Simulation summary

GGA-PBE predicts that LaTeCl [Pnma, #62] has a crystal density of 5.81 g cm⁻³ and an energy of cohesion of 4.69 eV atom⁻¹.
vdW-DF-cx gives Mg(OH)₂ [Cm, #8] a net magnetic moment μ of 0.00 μ_B/atom.
r²SCAN predicts that AgTiF₅ [C2, #5] has a ΔE_f of -2.94 eV atom⁻¹.
GGA-PBE gives K₂CaOsO₆ [Fm3̄m, #225] a crystal density of 4.55 g cm⁻³ and an energy of cohesion of 4.82 eV atom⁻¹.
r²SCAN predicts that ordered Hf₀.₇₅Zr₀.₂₅Os [I4/mmm, #139] has a net magnetic moment μ of 0.00 μ_B/atom.
r2SCAN+rVV10 gives ThNTe [P4/nmm, #129] a volume of 22.3 Å3/atom.
r2SCAN+U predicts that CoCrF₆ [P2₁/c, #14] has a computed smallest valence-to-conduction band separation at the same k-point of 1.10 eV.
r2SCAN+rVV10 gives MoTcO₄Cl₂ [P2₁/m, #11] a net magnetic moment μ of 0.00 μ_B/atom.
r2SCAN+D4 gives PBr₃Cl₁₄ [R3, #146] a computed smallest valence-to-conduction band separation at the same k-point of 2.00 eV.
GGA-PBE predicts that EuCr2SiB5 [Imm2] has a modulus of rigidity of 137 GPa and a tensile modulus of 331 GPa.
r²SCAN gives RhGe₃P₃ [R3m, #160] a computed E_g of 0.19 eV.
r2SCAN+rVV10 gives Li₂Mn₄Se₅ [I4̄, #82] a net magnetic moment μ of 0.00 μ_B/atom.
r²SCAN predicts that Sc2CrBe3 [P63/mmc] (no spin) has a volume of 13.6 Å3/atom.
HSE gives Ca₅Mn₃Tc₈O₂₄ [R3, #146] a computed E_g of 2.56 eV.
r2SCAN+rVV10 predicts that Pb₅Hg₂Br₁₀ [Amm2, #38] has a volume of 30.6 Å3/atom.
r2SCAN+rVV10 predicts that BaSrAuBi [F4̄3m, #216] has a crystal density of 7.87 g cm⁻³ and an energy of cohesion of 3.62 eV atom⁻¹.